Formula & Space group & System & Functional & Remark & Result & observed \\
\hline
SrAu$_4$P$_2$ & R$\bar{3}$m & - & DFT-PBEsol & - & bulk elastic modulus 89 GPa & - \\
Pd$_2$AgS$_3$ & P$\bar{3}$m1 & - & DFT-PBEsol & - & Hill-averaged shear modulus G$_H$ 21.58 GPa; polycrystalline Young's modulus (Hill) 58.84 GPa; elastic stiffness coefficient c$_{11}$ 114.7 GPa; elastic stiffness coefficient c$_{12}$ 54.27 GPa; elastic stiffness coefficient c$_{13}$ 57.60 GPa; elastic stiffness coefficient c$_{33}$ 84.61 GPa & - \\
Ba$_3$PtO$_4$ & I4/mmm & - & DFT-r2SCAN & - & formation energy per atom -2.3 eV per atom & - \\
SrMgAg$_2$AlIn & C2/m & - & r²SCAN+D4 & - & calculated bandgap 0.0 eV & - \\
YZr$_2$Ni$_2$ & I4/mmm & - & r²SCAN+rVV10 & - & electronic DOS in a window of about ±0.2 eV centered on the Fermi energy 0.741 states/eV per atom & - \\
CsHBrI & Pm & - & DFT-r2SCAN & doubtful & hole effective mass (harmonic mean over directions) 0.944 m0 & - \\
Sc$_2$In$_3$Ga$_3$N$_8$ & P3m1 & - & Hartree-Fock & - & calculated bandgap 8.4 eV & - \\
MnZn$_3$Te$_4$ & P$\bar{4}$2m & (110) plane strained biaxially by +1.6% & DFT-HSE06 & - & calculated bandgap 2.1 eV & - \\
PrNiC$_2$ & Amm2 & - & DFT-r2SCAN & - & calculated bandgap 0.0 eV & - \\
AgCuAl$_2$ & I$\bar{4}$m2 & - & DFT-r2SCAN & - & average volume per atom 15 Å³/atom & - \\
Sr$_2$Ca$_4$TeSe$_5$ & C2 & - & DFT-r2SCAN & - & average volume per atom 29 Å³/atom & - \\
ZnTa2O6 & P42/mnm & -1.5% uniaxial strain along [001] & r²SCAN+D3(BJ) & - & calculated min. direct gap 3.475 eV & unstrained ZnTa2O6 (Pbcn): band gap = 4.36 eV \\
Na$_2$AgAuF$_4$ & Pm & - & DFT-PBEsol & - & formation energy per atom -1.6 eV per atom & - \\
In$_2$GaAl$_3$Se$_3$S$_3$ & P31m & - & r²SCAN+D3(BJ) & - & hole effective mass (harmonic mean over directions) 0.503 m0; highest phonon frequency at q = 0 for the cell used in the calculation 406.9 cm⁻¹; mixing energy relative to GaAlSeS and InAlSeS in the P3m1 structure 2.762 meV/atom & - \\
LaAuCu$_4$ & F$\bar{4}$3m & - & DFT-r2SCAN & - & intrinsic resistivity at 300 K 28 μΩ-cm & - \\
LiAgTa$_2$O$_6$ & R3 & - & DFT-r2SCAN & - & frequency of the lowest Γ-point optical mode (negative values denote imaginary frequencies) 77.27 cm⁻¹; ⟨ε$_∞$⟩ 5.161; polarization-averaged long-wavelength refractive index 2.272; double refraction (n$_e$ − n$_o$) -0.024 & - \\
Cu$_6$SnWSeS$_7$ & R3m & - & r²SCAN+SOC & - & formation energy per atom -0.5 eV per atom & - \\
TiRu$_2$IrAl$_2$ & Cmmm & - & DFT-r2SCAN & - & intrinsic resistivity at 300 K 8 μΩ-cm & - \\
K$_2$CdBr$_2$Cl$_2$ & C2/m & (001) plane strained biaxially by -1.5% & DFT-HSE06 & - & lattice parameter a 14.47 Å; cell parameter along the b axis 4.122 Å; lattice constant c 8.350 Å; calculated density 3.235 g/cm3; average nearest-neighbor distance ⟨d$_{NN}$⟩ 2.837 Å; shortest Br–neighbor distance in the first coordination shell 2.855 Å & - \\
Ga3PAs2 & I-4m2 & +2.4% biaxial strain in the (001) plane & WC & - & average volume per atom 23 Å³/atom & - \\
1T-platinum disulfide & P$\bar{3}$m1 & (10$\bar{1}$0) plane strained biaxially by -3% & GFN1-xTB (tight binding) & - & ΔE vs. the undeformed cell -69.88 meV/atom; mean in-plane stress σ$_∥$ (positive = tensile) 1.985 GPa & - \\
AlB$_3$N$_4$ & Pm & - & r²SCAN+rVV10 & - & lattice parameter a 4.462 Å; cell parameter along the b axis 2.623 Å; lattice constant c 5.209 Å; calculated density 3.175 g/cm3; average nearest-neighbor distance ⟨d$_{NN}$⟩ 1.537 Å; interaxial angle β in the conventional cell 97.87 ° & - \\
PbCd$_4$TeSe$_4$ & Cm & - & PET-MAD-S 1.6+D3(BJ) (machine-learned potential) & - & Hill-averaged shear modulus G$_H$ 7.65 GPa; polycrystalline Young's modulus (Hill) 20.98 GPa; highest phonon frequency at q = 0 for the cell used in the calculation 199.9 cm⁻¹; mixing energy relative to PbCd$_4$Te$_5$ and PbCd$_4$Se$_5$ in the Imm2 structure -1.385 meV/atom; isotropic Poisson ratio (VRH) 0.371; polycrystalline longitudinal sound velocity 2.506 km/s & - \\
orthorhombic indium vanadate & - & [010]–[001] shear strain: +0.75% & DFT-PBEsol & - & ΔE vs. the undeformed cell 0.106 meV/atom; shear stress σ$_s$ 0.333 GPa & - \\
PbSnSSe & R3m & +1.6% [1$\bar{1}$00] uniaxial strain, lateral dimensions fixed & DFT-PBEsol & - & ΔE vs. the undeformed cell 1.934 meV/atom; uniaxial stress (tension positive) 1.453 GPa & - \\
chalcopyrite zinc tin arsenide & - & uniaxial strain ε = -1.6% along [001] & DFT-r2SCAN & - & frequency of the lowest Γ-point optical mode (negative values denote imaginary frequencies) 65.28 cm⁻¹ & - \\
CdCuAgGeSeS3 & P1 & - & SOGGA & - & average volume per atom 21 Å³/atom & - \\
tetragonal ordered Cs1.5K0.5PtH2 & P-4m2 & at the lattice parameters of KRb3Pt2H4 & DFT-PBEsol & - & frequency of the lowest Γ-point optical mode (negative values denote imaginary frequencies) 14.40 cm⁻¹; ⟨ε$_∞$⟩ 3.893; polarization-averaged long-wavelength refractive index 1.973; double refraction (n$_e$ − n$_o$) 0.001 & - \\
Pb2Sn3HgSe6 & Cm & on the lattice of Pb2Sn3HgS6 & DFT-r2SCAN & - & average nearest-neighbor distance ⟨d$_{NN}$⟩ 2.771 Å; average distance from the Se site to its 6 nearest neighbors 2.974 Å & - \\
TaNbMoSi6 & P2 & - & DFT-HSE06 & - & formation energy per atom -0.5 eV per atom & - \\
Cs4AuI2Cl & P2/m & - & mBEEF & - & average volume per atom 54 Å³/atom & - \\
CoPd & P4/mmm & - & mBEEF & not the ground state & electronic DOS in a window of about ±0.4 eV centered on the Fermi energy 1.458 states/eV per atom; largest atomic spin magnetic moment 2.171 μ_B & CoPd (phase not stated): ordered moment = 1.97 μB (for Co, neutron diffraction) \\